BEEF-vdW on rescaled rev-vdW-DF2 geometries gives a substitutional Ta impurity at a lattice site 4.0 Å beneath the (110) surface of Rh (remark: the same calculation in rev-vdW-DF2 missed its lab check on pure metals) a substitution energy E$_{sub}$ (Ta on the Rh site, elemental solid reference states) of -2.22 eV and a segregation energy relative to the equivalent site 5.2 Å below the surface (negative if this site is favored) of -0.10 eV.
rev-vdW-DF2 gives P in place of one Si atom 5.4 Å below the Si-terminated C49-TiSi2(021) surface (axes a < c < b) (remark: this method missed its lab check on pure metals; the real surface would probably be partly covered by its own adatoms) a ΔE for host + PH$_{3}$(g) → host with P in place of one Si + 3/2 H$_{2}$(g) + Si(s) of -0.62 eV.
rev-vdW-DF2 predicts that a single Ti_Si defect 4.4 Å beneath the Si-terminated t-MoSi$_{2}$(112) surface (remark: this method missed its lab check on pure metals) has a substitution energy E$_{sub}$ (Ti on the Si site, elemental solid reference states) of 0.57 eV.
rev-vdW-DF2 predicts that Ta in place of one Mo atom in the top plane of the Mo(100) surface (remark: this method missed its lab check on pure metals) has a substitution energy E$_{sub}$ (Ta on the Mo site, elemental solid reference states) of -0.33 eV and a segregation energy relative to the equivalent site 4.6 Å below the surface (negative if this site is favored) of -0.01 eV.
rev-vdW-DF2 gives a substitutional B impurity at a lattice site 3.0 Å beneath the (10-10) surface of Ru (remark: this method missed its lab check on pure metals) a ΔE for host + BH$_{3}$(g) → host with B in place of one Ru + 3/2 H$_{2}$(g) + Ru(s) of 0.97 eV and a segregation energy relative to the equivalent site 4.6 Å below the surface (negative if this site is favored) of 0.04 eV.